Calculated properties

- ScCuRbS3 in Cmcm, no. 63: r²SCAN centroid of the occupied S 3p PDOS (EF = 0) -2.39 eV